Task: estimate the PBE result for the indium yttrium aluminum nitride In2Y3Al3N8 (space group Cm).
Answer: mean distance from the Y site to its 4 nearest neighbours 2.215 Å

Task: estimate the PBE result for the indium yttrium aluminum nitride In2YAlN4 (space group Cm).
Answer: mean distance from the Y site to its 4 nearest neighbours 2.221 Å